DFT results

Within r2SCAN+rVV10, a β-Ga<sub>2</sub>O<sub>3</sub> film (C2/m phase, (100) orientation, free-standing, 8 cation layers) (Miller indices referred to a 12.2 × 3.0 × 5.8 Å cell, clean surface) (remark: not checked against measurements) is found to have a surface stress along the cell's 3.04 Å edge (positive if tensile) of 3.30 N/m, a surface stress perpendicular to the cell's 3.04 Å edge (positive if tensile) of 1.49 N/m and a magnitude of the shear surface stress along the cell's 3.04 Å edge of 0.00 N/m.